| crystal | symmetry | method | remark | energy of mixing ΔE$_{mix}$ (reference states: LaCuIn$_3$ and YCuIn$_3$, both in space group I4mm) [meV atom⁻¹] |
|---|---|---|---|---|
| LaYCu$_2$In$_6$ intermetallic | Amm2 | DFT-LDA | doubtful: it includes the strain energy of another functional's geometry | 5.903 |